α-Al2O3, gold at the aluminum position, in its lowest form at each charge by r²SCAN (remark: the supercell may bias an open shell's anisotropy; not checked against measurements) => slope of the formation energy with tensile biaxial strain in the (001) plane (charge 0) -303 meV/%, slope of the formation energy with tensile strain under uniaxial stress along [100] (charge 0) -107 meV/%
polar orthorhombic HfO2 in Pca2_1, orthorhombic, titanium at the hafnium position next to an oxygen vacancy, in its lowest form at each charge by r²SCAN (remark: not checked against measurements) => relaxation volume (charge +2, Fermi level at the valence band top) -4.4 Å³, relaxation volume (charge +2, Fermi level at the conduction band bottom) -0.8 Å³, slope of the formation energy with tensile biaxial strain in the (001) plane (charge +2, Fermi level at the valence band top) 9 meV/%, slope of the formation energy with tensile strain under uniaxial stress along [100] (charge +2, Fermi level at the valence band top) -14 meV/%
amorphous SiO2 film surface with an areal OH density of 4.1/nm², (tert-butyl)phosphine adsorbed, 1.45 nm² cell, gas at 10 Pa by transition-state theory on ωB97M-V//r2SCAN+rVV10 (remark: not checked against measurements; one patch of a glass that a learned potential made; the slab has a lower form) => log10 of the equilibrium fractional coverage by the intact molecule, ignoring reactions (250 °C) -5.4
4-layer stack of BN in Ab Bc Ca Bc stacking, sites lettered from the bottom, anions in capitals by LDA (remark: not checked against measurements) => spacing between the facing atomic planes of layers 1 and 2 (from the bottom) 3.228 Å, spacing between the facing atomic planes of layers 2 and 3 (from the bottom) 3.233 Å, spacing between the facing atomic planes of layers 3 and 4 (from the bottom) 3.227 Å
amorphous form of Ga2O3, O atom (of a hydroxyl; neighbours Ga at 1.84 Å (which has 4 O), Ga at 2.10 Å (5 O); H at 1.003 Å; 1.0 Å from the defect) at interstitial H (charge -1; as a hydroxyl; nearest metals Ga at 2.5 Å, Ga at 2.5 Å, Ga at 2.8 Å, Ga at 3.0 Å and Ga at 3.0 Å) by r²SCAN (remark: such values missed their lab check; a learned potential made the glass; metals trap two of the electrons, and in HSE06 such forms are almost never as stable as charge +1; includes a lasting rearrangement of the glass) => quadrupole coupling C_Q of ¹⁷O 6.29 MHz, field-gradient asymmetry η 0.60
gas-phase dissociative ionization e⁻ + IrCp(py) → IrCp + pyridine⁺ + 2 e⁻, py: pyridine by B2GP-PLYP-D3(BJ)//ωB97X-D3(BJ) (remark: not checked against measurements) => thermochemical threshold energy at 0 K 13.03 eV
m-phase Hf0.5Zr0.5O2 with P21/c symmetry, clamped to the polar phase's (101) plane at -2% biaxial strain, in its own lowest orientation, one quasi-random Hf16Zr16O64 cell by r2SCAN+rVV10 (remark: the monoclinic phase is strongly distorted) => mean Born effective charge of Hf 5.27 e, mean Born effective charge of Zr 5.34 e, mean Born effective charge of O -2.65 e
surface reaction MoO2Br2(ads) → MoOBr2(ads) + O(ads) on the Mo/N-terminated (001) plane of β-Mo2N by harmonic transition-state theory on r2SCAN+rVV10//rev-vdW-DF2 (remark: the same calculation in rev-vdW-DF2 missed its lab check on barriers; it probably has a faster way to split; further bonds break past the saddle) => log10 of the forward rate constant in s⁻¹ (200 °C) -3.8, log10 of the forward rate constant in s⁻¹ (300 °C) -0.8, log10 of the forward rate constant in s⁻¹ (400 °C) 1.4, log10 of the backward rate constant in s⁻¹ (300 °C, per site at unit coverages) 10.9, log10 of the reaction probability per collision from the gas (300 °C) 0.0
amorphous Si3N4 surface with 4.3 NH2 nm⁻² and 4.3 NH nm⁻², reaction N-H* + TiBr4 → N-TiBr3* + HBr, 1.16 nm² cell, gas at 10 Pa by transition-state theory on HSE06-D3(BJ)//r2SCAN+rVV10 (remark: not checked against measurements; its edge-sharing tetrahedra may be unusually reactive; one patch of a glass that a learned potential made; the adsorbed by-product has given its proton to another atom; the slab has a lower form) => Arrhenius activation energy of desorption of the gaseous product (250 °C) 0.68 eV, log10 of the rate constant of desorption of the gaseous product in s⁻¹ (250 °C) 9.7
dissociation of adsorbed HCN into adsorbed CN and an adsorbed H atom on Si-terminated PtSi(011) (axes b < a < c) by harmonic transition-state theory on r2SCAN+rVV10//rev-vdW-DF2 (remark: the same calculation in rev-vdW-DF2 missed its lab check on barriers; the saddle is mainly another motion than the bond's breaking) => log10 of the forward rate constant in s⁻¹ (200 °C) 4.9, log10 of the forward rate constant in s⁻¹ (300 °C) 6.6, log10 of the forward rate constant in s⁻¹ (400 °C) 7.7, log10 of the backward rate constant in s⁻¹ (300 °C, per site at unit coverages) 0.1, log10 of the reaction probability per collision from the gas (300 °C) 0.0
Si(001) surface with a 2×1 surface unit cell and Cl termination, neutral Sn atom on Si's site, 2.36 nm² cell by HSE06-D3(BJ)//r2SCAN+rVV10 (remark: r2SCAN+rVV10 missed its lab check) => segregation energy from the ninth atomic layer to the top atomic layer (negative if favourable) -0.05 eV, segregation energy from the ninth atomic layer to the second atomic layer (negative if favourable) -0.09 eV, segregation energy from the ninth atomic layer to the third atomic layer (between the dimer rows) (negative if favourable) -0.22 eV, segregation energy from the ninth atomic layer to the third atomic layer (under a dimer row) (negative if favourable) 0.07 eV, segregation energy from the ninth atomic layer to the fourth atomic layer (between the dimer rows) (negative if favourable) -0.19 eV, segregation energy from the ninth atomic layer to the fourth atomic layer (under a dimer row) (negative if favourable) 0.14 eV
Rh in Fm-3m, Os on Rh's site by r²SCAN => relaxation volume (216-site supercell) 0.2 Å³, distance from the defect atom to the nearest Rh atom 2.67 Å, Bader charge of the Os defect atom 0.19 e
P at the coincidence interface of Mo(001) with TiN(001), one solute atom per 0.79 nm², matched at 8:9 surface cells, rotated by 45°, TiN strained by -0.7% and -0.7% by r²SCAN (remark: this method missed its lab check; an idealized interface, with no sites tried inside the TiN) => Rice-Wang change in the work of separation per solute atom (negative if embrittling) (solute on the TiN fracture surface) 2.38 eV, change in the work of separation per area (solute on the TiN fracture surface) 0.48 J/m²
tetragonal P42/nmc phase of ZrO2 with Y (12.5% of cation sites) and Ge (6.25% of cation sites), charge-balanced by vacancies on 3.12% of the O sublattice, stress-free, one quasi-random Zr26Y4Ge2O62 cell by r²SCAN (remark: not checked against measurements; the tetragonal cell is distorted, and is tetragonal only on average) => shortest edge of the pseudocubic cell 5.118 Å, middle edge of the pseudocubic cell 5.144 Å, longest edge of the pseudocubic cell 5.168 Å
co-substituted orthorhombic HfO2 (space group Pbcn, No. 60) with 3.12% La occupancy of the cation sites and 1.56% F occupancy of the anion sites, stress-free, one quasi-random Hf31LaO63F cell by PBEsol (remark: not checked against measurements) => shortest edge of the pseudocubic cell 4.932 Å, middle edge of the pseudocubic cell 5.214 Å, longest edge of the pseudocubic cell 5.723 Å
amorphous In-Ga-Zn oxide (In:Ga:Zn = 1:1:4), metal with a share of the trapped electrons at an O vacancy (charge 0) by LAK on r2SCAN geometries (remark: such values missed their lab check; a learned potential made the glass; some sites include a lasting rearrangement of the glass) => size of the quadrupole coupling C_Q of ⁷¹Ga (mean over 8 sites where that is Ga) 18.8 MHz, size of the quadrupole coupling C_Q of ⁷¹Ga (lowest of 8 sites where that is Ga) 9.0 MHz, size of the quadrupole coupling C_Q of ⁷¹Ga (highest of 8 sites where that is Ga) 34.8 MHz, scatter (1σ) of the size of the quadrupole coupling C_Q of ⁷¹Ga (over 8 sites where that is Ga) 8.5 MHz
the aqueous conversion of [BiF2(H2O)5]⁺ (distorted pentagonal bipyramidal, singlet) to [BiF2(H2O)3]⁺ (square pyramidal, singlet), balanced by liquid water by r2SCAN-D4/SMD//B3LYP-D4 with no outer waters (remark: not checked against measurements) => standard Gibbs energy change at 25 °C 0.9 kJ/mol
an O vacancy near the interface of amorphous Al2O3 on amorphous InGaZnO4, 1.4 Å into the amorphous Al2O3 from interface 2, at a site bonded to 3 Al by HSE06 (remark: one site in one model; one charge is only metastable; a nearby site is lower; a lower state of another sort isn't counted; not converged with the cell's size; a lower structure may be missing; this method missed its lab check; includes rebonding) => mass-weighted displacement ΔQ between the charge states (+2/0) 16.2 amu^½ Å
GaAs:Mg (F-43m, [Mg] = 1.4×10²¹ cm⁻³, 6.25% of the Ga sublattice), periodic array of neutral dopants, at the undoped r2SCAN lattice, no spin-orbit coupling by LAK on r2SCAN geometries (remark: not checked against measurements) => Fermi level below the valence band edge (undoped host with as many holes in jellium) 0.340 eV
amorphous 5:1:6 indium-gallium-zinc oxide, O atom (bonded to 1 In and 2 Zn at 1.92 to 2.09 Å), defect-free, quenched sample 1 by r2SCAN with semicore states (remark: such values missed their lab check; a learned potential made the glass) => quadrupole coupling C_Q of ¹⁷O 3.97 MHz
GaN, chromium at the gallium position, net spin 2 μB at charge +1 and 3 μB at charge 0 by DD-r2SCAN (remark: such values missed their lab check) => emission width at 0 K (electron capture at charge +1) 0.54 eV, emission width at 0 K (hole capture at charge 0) 0.50 eV
sublimation Cu2(C10H19N2)2(s) → Cu2(C10H19N2)2(g) (C10H19N2 has SMILES CC(C)(C)N=C1CCC(C)(C)[N-]1), molecular crystal, space group P21/c, 2 formula units per primitive cell by PBE0-D4//rev-vdW-DF2 (remark: the same calculation in rev-vdW-DF2 missed its lab check on differences between like compounds) => static sublimation energy (no vibrations) 135.1 kJ/mol, sublimation enthalpy at 298 K 132.1 kJ/mol, D4 dispersion part of the static sublimation energy 152.4 kJ/mol
an O vacancy with 2 N in place of 2 O beside it near the interface of amorphous SiO2 on amorphous InGaZnO4, 1.3 Å into the amorphous InGaZnO4 from interface 1 by HISS (remark: one site in one model; a lower structure may be missing; a nearby site is lower; a lower state of another sort isn't counted; includes a wider rearrangement of the stack; an unsure charge correction; not checked against measurements) => passivation reaction energy (negative if exothermic) exchanging atoms with N2 molecules and O2 molecules (Fermi level at mid-gap of amorphous InGaZnO4) 8.65 eV
RP-type layered perovskite Sr3Ti2O7, (001) film clamped to the lattice of SrMoO3, space group Cmc21, the ideal Ruddlesden-Popper cell's axes a ≤ b, single domain at 0 K and fixed strain by PBEsol (remark: the same calculation in r2SCAN+rVV10 missed its lab check; functionals give different space groups; the cell is polar, so this may be a frozen ferroelectric's response) => lowest principal static permittivity 25.1, middle principal static permittivity 102, highest principal static permittivity 171